Relaxed structures from a DFT study of Fe on Zn's site at the Se core of the 30° Shockley partial in ZnSe (F-43m)

They can include metastable forms and reference structures, such as a clean host or a free molecule. Learned potentials proposed many of the starting structures, and made any amorphous part.

The defect in the dipole's cell (FeSe288Zn287, charge +1, net moment 5 μB), relaxed in r2SCAN:
576
Lattice="21.4935 -19.6491 0.9503 20.2659 19.6491 -1.1305 0 0 16.0278" pbc="T T T"
Se 11.004 9.361 -0.536
Zn 27.235 10.246 -0.527
Se 27.229 12.673 -0.491
Se 15.685 6.102 -0.378
Zn 24.955 6.971 -0.413
Se 17.985 9.381 -0.378
Se 24.934 9.408 -0.433
Zn 13.327 10.175 -0.439
Zn 20.299 10.207 -0.377
Se 13.353 12.651 -0.435
Se 20.31 12.66 -0.356
Zn 15.684 13.459 -0.364
Zn 22.626 13.495 -0.392
Zn 22.725 3.686 -0.267
Se 22.663 6.13 -0.35
Zn 17.999 6.923 -0.345
Se 22.661 15.944 -0.322
Zn 18.073 16.758 -0.272
Se 25.248 -0.424 -0.067
Zn 20.614 0.407 -0.083
Zn 27.492 0.464 -0.092
Zn 13.676 0.355 -0.024
Se 16.163 -3.692 0.149
Se 23.119 -3.682 0.096
Zn 18.453 -2.867 0.087
Zn 25.428 -2.882 0.124
Se 11.445 -0.529 0.067
Se 30.204 -3.631 0.233
Se 13.918 -6.968 0.334
Se 27.865 -6.952 0.252
Zn 30.186 -6.134 0.326
Zn 11.548 -2.927 0.326
Zn 9.285 -6.188 0.521
Se 9.266 -3.777 0.555
Zn 32.555 -2.917 0.573
Se 37.23 -3.724 0.659
Zn 4.715 -2.861 0.737
Se 39.69 -0.428 0.805
Se 4.815 -0.41 0.854
Se 32.769 -0.42 0.853
Zn 2.546 0.426 0.946
Zn 37.413 0.415 0.855
Se 37.583 2.863 1.057
Zn 5.121 3.675 1.183
Zn 33.083 3.795 1.201
Se 33.067 6.21 1.27
Zn 30.743 0.669 1.403
Se 9.907 2.742 1.443
Zn 7.519 6.885 1.386
Se 30.755 3.034 1.451
Se 12.182 6.075 1.541
Zn 28.412 7.029 1.457
Se 28.407 9.452 1.467
Zn 26.08 13.493 1.525
Zn 12.25 3.603 1.604
Se 26.132 6.159 1.587
Zn 14.504 6.902 1.614
Se 14.498 9.371 1.574
Se 21.465 9.396 1.624
Zn 16.82 10.189 1.623
Zn 23.772 10.226 1.578
Se 16.84 12.652 1.639
Se 23.769 12.668 1.604
Se 16.956 2.853 1.723
Se 23.9 2.858 1.746
Zn 19.256 3.673 1.745
Zn 26.162 3.725 1.662
Se 19.187 6.124 1.665
Zn 21.491 6.948 1.652
Zn 19.163 13.478 1.653
Se 19.211 15.935 1.723
Zn 21.537 16.778 1.695
Se 21.788 -0.418 1.937
Se 28.71 -0.409 1.937
Fe 10.167 0.315 1.869
Zn 17.175 0.409 1.923
Zn 24.067 0.415 1.919
Se 14.905 -0.433 1.971
Se 24.257 -16.769 2.108
Zn 19.641 -15.944 2.133
Se 19.632 -3.682 2.099
Se 26.64 -3.676 2.148
Zn 21.932 -2.869 2.087
Se 19.701 -13.493 2.208
Se 26.662 -13.51 2.225
Zn 22.024 -12.67 2.189
Se 22.041 -10.214 2.211
Zn 17.416 -9.391 2.249
Zn 24.362 -9.407 2.227
Se 17.386 -6.947 2.23
Se 24.355 -6.944 2.193
Zn 26.675 -6.151 2.238
Zn 19.692 -6.132 2.181
Zn 14.999 -2.877 2.151
Zn 28.962 -2.897 2.193
Zn 15.124 -12.642 2.292
Se 29.022 -10.276 2.315
Se 15.104 -10.21 2.329
Se 31.353 -6.96 2.349
Zn 12.753 -6.17 2.349
Se 12.725 -3.74 2.309
Zn 31.338 -9.449 2.4
Zn 10.459 -9.397 2.479
Se 10.443 -6.97 2.522
Zn 33.689 -6.184 2.513
Se 33.734 -3.702 2.579
Zn 8.136 -2.941 2.557
Se 5.819 -3.721 2.725
Zn 36.088 -2.904 2.666
Se 8.188 -0.539 2.785
Se 36.235 -0.437 2.844
Zn 40.861 0.419 2.816
Se 1.384 -0.412 2.942
Zn 5.98 0.431 2.853
Zn 33.992 0.462 2.879
Zn 36.478 3.717 3.073
Se 6.297 2.859 3.194
Se 34.152 2.888 3.183
Zn 31.912 7.026 3.291
Zn 8.686 3.555 3.419
Se 8.683 6.051 3.41
Se 29.592 6.236 3.448
Zn 29.556 3.828 3.471
Zn 11.002 6.893 3.526
Se 11.008 9.376 3.471
Zn 27.241 10.261 3.483
Se 27.239 12.693 3.518
Se 15.701 6.12 3.631
Zn 24.959 6.979 3.595
Se 17.993 9.391 3.63
Se 24.941 9.418 3.575
Zn 13.333 10.184 3.569
Zn 20.307 10.215 3.631
Se 13.356 12.658 3.572
Zn 15.688 13.464 3.643
Zn 22.633 13.502 3.618
Se 13.465 2.841 3.653
Se 27.336 2.891 3.671
Zn 15.775 3.663 3.713
Zn 22.728 3.69 3.741
Se 22.667 6.136 3.658
Zn 18.014 6.935 3.663
Se 20.317 12.668 3.651
Se 22.672 15.953 3.686
Zn 18.076 16.761 3.734
Se 20.442 2.858 3.764
Se 11.456 -0.448 3.909
Se 18.334 -0.415 3.945
Se 25.249 -0.423 3.941
Zn 13.732 0.4 3.938
Zn 20.617 0.411 3.928
Zn 27.493 0.466 3.915
Se 20.773 -16.776 4.127
Zn 23.106 -15.946 4.109
Se 23.121 -3.681 4.104
Zn 18.459 -2.864 4.095
Zn 25.43 -2.881 4.131
Se 23.172 -13.488 4.188
Zn 18.566 -12.664 4.219
Zn 25.502 -12.68 4.218
Se 18.569 -10.216 4.247
Se 25.529 -10.215 4.235
Zn 20.883 -9.399 4.216
Se 20.864 -6.945 4.188
Zn 16.221 -6.132 4.237
Zn 23.176 -6.14 4.189
Se 16.167 -3.688 4.16
Se 30.205 -3.628 4.239
Se 16.247 -13.491 4.282
Zn 13.946 -9.397 4.344
Zn 27.859 -9.426 4.297
Se 13.922 -6.964 4.344
Se 27.865 -6.946 4.254
Zn 30.187 -6.131 4.331
Zn 11.533 -2.901 4.282
Se 11.628 -10.199 4.466
Zn 9.287 -6.139 4.541
Se 9.252 -3.708 4.597
Zn 32.556 -2.915 4.58
Se 37.232 -3.72 4.665
Zn 4.726 -2.853 4.752
Se 39.693 -0.426 4.808
Se 4.835 -0.397 4.867
Se 32.769 -0.419 4.86
Zn 37.415 0.416 4.86
Zn 2.553 0.429 4.951
Se 37.584 2.864 5.064
Zn 5.111 3.692 5.184
Zn 33.084 3.796 5.208
Se 33.068 6.211 5.275
Zn 30.743 0.671 5.41
Zn 7.507 6.926 5.379
Se 9.916 2.809 5.466
Se 30.755 3.035 5.458
Zn 28.414 7.035 5.464
Se 28.411 9.46 5.474
Zn 26.091 13.518 5.536
Zn 12.237 3.64 5.617
Se 12.195 6.108 5.55
Se 26.134 6.163 5.594
Zn 14.516 6.919 5.623
Se 14.505 9.386 5.582
Se 21.472 9.402 5.632
Zn 16.827 10.198 5.63
Zn 23.778 10.237 5.586
Se 16.844 12.659 5.646
Se 23.781 12.682 5.612
Se 16.963 2.857 5.74
Zn 26.163 3.728 5.669
Se 19.192 6.128 5.675
Zn 21.495 6.953 5.661
Zn 19.167 13.483 5.66
Se 19.214 15.939 5.729
Zn 21.539 16.782 5.703
Zn 10.237 0.363 5.835
Se 23.901 2.86 5.753
Zn 19.263 3.676 5.757
Se 21.789 -0.418 5.946
Se 28.71 -0.408 5.944
Zn 17.149 0.408 5.926
Zn 24.068 0.416 5.927
Se 14.865 -0.415 5.974
Se 24.256 -16.765 6.108
Zn 19.643 -15.943 6.138
Se 19.633 -3.681 6.107
Zn 21.933 -2.869 6.095
Se 19.703 -13.492 6.215
Se 26.659 -13.494 6.222
Zn 22.026 -12.67 6.195
Se 22.044 -10.213 6.219
Zn 24.364 -9.406 6.234
Se 17.389 -6.946 6.237
Se 24.357 -6.943 6.2
Zn 19.695 -6.131 6.189
Zn 26.676 -6.15 6.244
Se 26.641 -3.675 6.155
Zn 14.987 -2.863 6.151
Zn 28.963 -2.895 6.2
Zn 15.125 -12.642 6.298
Se 15.108 -10.21 6.335
Se 29.019 -10.246 6.314
Zn 17.419 -9.389 6.257
Zn 12.751 -6.132 6.344
Se 12.701 -3.697 6.287
Zn 31.342 -9.438 6.409
Se 31.356 -6.951 6.356
Zn 10.461 -9.383 6.483
Se 10.446 -6.954 6.526
Zn 33.692 -6.179 6.521
Se 33.736 -3.698 6.586
Zn 8.148 -2.844 6.65
Se 5.841 -3.691 6.739
Zn 36.09 -2.902 6.672
Se 36.236 -0.435 6.85
Zn 40.861 0.421 6.82
Se 1.386 -0.408 6.944
Se 8.203 -0.424 6.92
Zn 5.972 0.47 6.88
Zn 33.993 0.463 6.885
Zn 36.479 3.718 7.08
Se 6.274 2.902 7.196
Se 34.153 2.889 7.189
Zn 31.912 7.028 7.295
Zn 8.656 3.658 7.386
Se 8.666 6.127 7.403
Zn 29.556 3.829 7.477
Se 29.592 6.237 7.453
Zn 11.003 6.906 7.538
Se 11.011 9.388 7.48
Zn 27.241 10.265 7.49
Se 27.239 12.696 7.526
Se 15.698 6.123 7.64
Zn 24.96 6.98 7.602
Se 17.993 9.392 7.637
Se 24.941 9.419 7.583
Zn 13.335 10.19 7.579
Zn 20.307 10.215 7.638
Se 13.358 12.663 7.58
Zn 22.633 13.504 7.626
Se 13.458 2.846 7.653
Se 27.336 2.891 7.678
Zn 15.765 3.667 7.726
Zn 22.728 3.69 7.749
Se 22.668 6.136 7.666
Zn 18.012 6.936 7.672
Se 20.318 12.669 7.658
Zn 15.689 13.466 7.651
Se 22.669 15.954 7.694
Zn 18.076 16.763 7.741
Se 20.442 2.857 7.775
Se 11.468 -0.447 7.907
Se 18.321 -0.414 7.946
Se 25.249 -0.424 7.948
Zn 20.606 0.41 7.932
Zn 27.492 0.466 7.923
Zn 13.716 0.412 7.992
Se 20.773 -16.775 8.132
Zn 23.106 -15.944 8.116
Se 23.121 -3.682 8.112
Zn 18.449 -2.862 8.099
Zn 25.43 -2.883 8.139
Se 23.175 -13.487 8.195
Zn 18.567 -12.663 8.227
Zn 25.505 -12.679 8.227
Se 25.53 -10.213 8.243
Zn 20.885 -9.399 8.224
Se 20.864 -6.945 8.196
Zn 16.216 -6.125 8.239
Zn 23.177 -6.141 8.197
Se 16.156 -3.681 8.158
Se 30.206 -3.626 8.247
Se 16.249 -13.49 8.29
Se 18.57 -10.215 8.255
Zn 13.944 -9.389 8.344
Zn 27.859 -9.42 8.309
Se 13.917 -6.956 8.335
Se 27.866 -6.94 8.263
Zn 30.188 -6.128 8.34
Zn 11.547 -2.86 8.312
Se 11.629 -10.197 8.467
Zn 9.289 -6.141 8.553
Se 9.272 -3.715 8.62
Zn 32.557 -2.914 8.587
Se 37.233 -3.718 8.672
Zn 4.722 -2.845 8.763
Se 39.693 -0.425 8.813
Se 4.813 -0.39 8.873
Se 32.771 -0.417 8.867
Zn 37.415 0.417 8.866
Zn 2.537 0.433 8.965
Zn 9.455 0.34 9.056
Se 37.585 2.865 9.071
Zn 5.099 3.697 9.201
Zn 33.084 3.796 9.213
Se 33.068 6.211 9.279
Zn 30.744 0.67 9.416
Se 9.813 2.8 9.386
Zn 7.501 6.937 9.4
Se 30.756 3.035 9.464
Zn 28.413 7.031 9.47
Se 28.409 9.455 9.479
Zn 26.087 13.515 9.544
Zn 12.177 3.563 9.608
Se 12.168 6.06 9.553
Se 26.133 6.16 9.601
Zn 14.487 6.894 9.63
Se 14.495 9.368 9.589
Se 21.468 9.399 9.64
Zn 16.816 10.187 9.637
Zn 23.775 10.233 9.593
Se 23.777 12.677 9.619
Se 16.957 2.853 9.746
Zn 26.162 3.726 9.676
Se 19.188 6.125 9.682
Zn 21.492 6.95 9.668
Se 16.839 12.651 9.653
Zn 19.162 13.478 9.667
Se 19.208 15.935 9.736
Zn 21.533 16.779 9.71
Se 23.9 2.857 9.761
Zn 19.255 3.673 9.765
Zn 17.142 0.402 9.937
Zn 24.063 0.414 9.933
Se 14.868 -0.417 10
Se 21.782 -0.419 9.951
Se 28.711 -0.408 9.951
Se 24.245 -16.762 10.118
Zn 19.644 -15.943 10.146
Se 19.626 -3.68 10.112
Zn 21.927 -2.87 10.101
Se 19.705 -13.492 10.222
Se 26.655 -13.489 10.236
Zn 22.029 -12.671 10.204
Se 22.045 -10.214 10.227
Zn 24.367 -9.409 10.245
Se 17.383 -6.942 10.242
Se 24.358 -6.945 10.209
Zn 19.69 -6.13 10.195
Se 26.642 -3.677 10.164
Zn 14.973 -2.864 10.156
Zn 28.963 -2.896 10.208
Zn 15.124 -12.638 10.304
Se 15.103 -10.205 10.338
Se 29.016 -10.236 10.328
Zn 17.416 -9.386 10.262
Zn 26.678 -6.152 10.256
Zn 12.754 -6.137 10.345
Se 12.704 -3.717 10.3
Zn 31.341 -9.436 10.42
Se 31.356 -6.949 10.365
Zn 10.461 -9.393 10.486
Se 10.45 -6.969 10.528
Zn 33.692 -6.178 10.529
Se 33.736 -3.698 10.593
Se 5.837 -3.698 10.745
Zn 8.154 -2.864 10.666
Zn 36.089 -2.902 10.68
Zn 40.855 0.421 10.829
Se 8.188 -0.442 10.932
Se 36.237 -0.434 10.857
Zn 5.952 0.421 10.908
Zn 33.993 0.463 10.892
Se 1.376 -0.411 10.956
Zn 36.479 3.719 11.086
Se 6.248 2.871 11.204
Se 34.153 2.889 11.196
Zn 31.912 7.021 11.301
Zn 8.627 3.613 11.371
Se 8.66 6.095 11.408
Zn 29.555 3.826 11.484
Se 29.592 6.233 11.459
Zn 10.994 6.887 11.537
Se 11.006 9.373 11.485
Zn 27.236 10.254 11.495
Se 27.232 12.682 11.531
Se 13.429 2.809 11.646
Se 15.684 6.107 11.644
Zn 24.956 6.974 11.609
Se 17.985 9.382 11.644
Se 24.936 9.412 11.589
Zn 13.33 10.18 11.584
Zn 20.299 10.208 11.644
Se 13.355 12.655 11.586
Zn 22.626 13.496 11.632
Se 27.336 2.888 11.684
Zn 15.731 3.646 11.722
Se 22.664 6.131 11.673
Zn 17.998 6.925 11.676
Se 20.31 12.661 11.665
Zn 15.686 13.461 11.657
Se 22.659 15.944 11.7
Zn 18.073 16.76 11.748
Se 20.438 2.853 11.781
Zn 22.725 3.686 11.756
Se 11.458 -0.541 11.883
Zn 20.603 0.406 11.94
Zn 27.491 0.464 11.929
Se 18.319 -0.416 11.957
Se 25.248 -0.426 11.953
Zn 13.636 0.358 12.012
Se 20.77 -16.775 12.142
Zn 23.103 -15.945 12.13
Se 23.119 -3.683 12.117
Zn 18.443 -2.864 12.107
Zn 25.428 -2.884 12.145
Se 23.175 -13.488 12.206
Zn 18.566 -12.663 12.233
Zn 25.507 -12.684 12.245
Zn 20.883 -9.4 12.23
Se 20.862 -6.946 12.201
Zn 16.212 -6.125 12.247
Zn 23.174 -6.142 12.203
Se 16.151 -3.683 12.166
Se 16.247 -13.489 12.295
Se 18.567 -10.215 12.26
Se 25.531 -10.217 12.256
Zn 27.861 -9.428 12.33
Se 13.913 -6.958 12.346
Se 27.866 -6.946 12.276
Zn 30.187 -6.131 12.35
Se 30.205 -3.628 12.255
Zn 13.943 -9.39 12.352
Zn 11.557 -2.861 12.354
Se 11.629 -10.205 12.472
Zn 9.284 -6.164 12.551
Se 9.279 -3.752 12.621
Zn 32.556 -2.915 12.595
Se 37.23 -3.722 12.68
Zn 4.713 -2.862 12.769
Se 39.69 -0.427 12.823
Se 4.79 -0.413 12.895
Se 32.77 -0.418 12.874
Zn 37.413 0.416 12.875
Zn 9.524 0.281 13.032
Zn 2.529 0.429 12.977
Se 37.583 2.864 13.078
Zn 5.107 3.675 13.218
Zn 33.083 3.795 13.222
Se 33.066 6.21 13.289
Zn 30.743 0.669 13.423
Se 9.826 2.769 13.368
Zn 7.516 6.891 13.422
Se 30.755 3.033 13.471
Zn 28.411 7.025 13.476
Se 28.407 9.447 13.485
Zn 26.082 13.506 13.548
Zn 12.171 3.558 13.594
Se 12.168 6.053 13.557
Se 26.131 6.156 13.607
Zn 14.485 6.889 13.634
Se 14.493 9.362 13.595
Se 21.463 9.393 13.646
Zn 16.813 10.183 13.644
Zn 23.77 10.227 13.599
Se 23.771 12.669 13.625
Se 16.946 2.847 13.745
Zn 26.161 3.723 13.683
Se 19.182 6.12 13.686
Zn 21.486 6.945 13.673
Se 16.836 12.647 13.66
Zn 19.158 13.474 13.673
Se 19.205 15.932 13.743
Zn 21.53 16.774 13.716
Se 23.9 2.855 13.767
Zn 19.247 3.668 13.768
Zn 17.14 0.4 13.948
Zn 24.065 0.413 13.938
Se 14.867 -0.431 14.009
Se 21.786 -0.421 13.955
Se 28.71 -0.409 13.958
Se 24.245 -16.768 14.129
Se 19.627 -3.682 14.117
Zn 21.928 -2.872 14.106
Zn 19.642 -15.944 14.155
Se 19.702 -13.493 14.229
Zn 22.026 -12.672 14.213
Se 22.042 -10.215 14.234
Se 17.382 -6.946 14.247
Se 24.355 -6.945 14.216
Zn 19.689 -6.132 14.201
Se 26.64 -3.677 14.171
Zn 14.979 -2.872 14.173
Zn 28.961 -2.897 14.215
Se 26.66 -13.508 14.25
Zn 15.123 -12.64 14.311
Se 29.021 -10.27 14.343
Se 15.102 -10.208 14.346
Zn 17.414 -9.389 14.268
Zn 24.364 -9.409 14.253
Zn 26.675 -6.153 14.264
Se 12.711 -3.734 14.334
Zn 31.339 -9.45 14.425
Se 31.354 -6.96 14.372
Zn 12.751 -6.157 14.365
Zn 10.461 -9.409 14.492
Se 10.449 -6.988 14.531
Zn 33.689 -6.184 14.535
Se 33.734 -3.702 14.6
Zn 8.134 -2.828 14.611
Se 5.832 -3.712 14.749
Zn 36.088 -2.904 14.687
Zn 40.852 0.419 14.84
Se 8.276 -0.465 14.926
Se 36.236 -0.436 14.865
Zn 6.053 0.354 14.877
Zn 33.993 0.462 14.9
Se 1.371 -0.416 14.968
Zn 36.477 3.718 15.094
Se 6.262 2.829 15.217
Se 34.152 2.888 15.204
Zn 31.911 7.022 15.312
Zn 8.638 3.51 15.357
Se 8.678 6.02 15.435
Zn 29.555 3.826 15.491
Se 29.591 6.233 15.468
Zn 10.993 6.873 15.539
Se 13.426 2.803 15.651
Se 27.335 2.889 15.692
Zn 15.734 3.64 15.724
Se 20.438 2.853 15.783
Se 18.332 -0.419 15.959
Zn 23.105 -15.948 16.138
Se 20.771 -16.776 16.15
Se 23.173 -13.49 16.213
Zn 18.564 -12.663 16.24
Zn 25.506 -12.688 16.248
Zn 20.881 -9.399 16.236
Se 20.861 -6.946 16.208
Zn 23.173 -6.14 16.209
Se 16.245 -13.49 16.303
Se 18.566 -10.215 16.267
Se 25.53 -10.221 16.261
Zn 27.862 -9.435 16.331
Zn 16.217 -6.134 16.256
Zn 13.943 -9.4 16.362
Se 11.626 -10.204 16.487
